First-principles data

When SrYFe2O5 (space group P4/mmm) is calculated with r²SCAN+rVV10, the total magnetic moment per atom is 0.94 μ_B/atom.

When La4PTe3 (space group Cmmm) is calculated with HSE12s, the mean density of states in a window of roughly ±0.2 eV centred on EF is 0.430 states/eV per atom.

When Al7P3AsSb3 (space group Imm2) is calculated with PET-OMAD-S (machine-learned potential) (remark: without LO-TO splitting), the maximum zone-center phonon frequency (no LO-TO splitting) is 340 cm-1.

When Mn3Fe3PdNi (space group C2/m) is calculated with PBEsol, the mean density of states in a window of roughly ±0.4 eV centred on EF is 1.104 states/eV per atom, the DOS spin polarization near EF is 15.36 % and the maximum local spin moment is 2.872 μ_B.

We ran SevenNet-l3i5 (machine-learned potential) on LiLu2NbO6 (space group P21/c) (+1.6% biaxial strain in the (010) plane, other dimensions held) and found that its total energy per atom referenced to zero strain is 3.693 meV atom⁻¹ and its ⟨σ∥⟩ (tension positive) is 2.923 GPa.

When Mn2Pd3Al (space group P4mm) (spins alternating (110) planes) is calculated with r²SCAN, the mean density of states in a window of roughly ±0.4 eV centred on EF is 0.477 states/eV per atom and the maximum local spin moment is 4.130 μ_B.

When GeTiO3 (space group P4mm) (at 4 GPa) is calculated with r²SCAN, the harmonic mean of the directional hole effective masses is 0.591 m_0.

When FeCoPt (space group P63/mmc) (at 4.5 GPa) is calculated with r²SCAN, the total magnetic moment per atom is 1.71 μ_B/atom.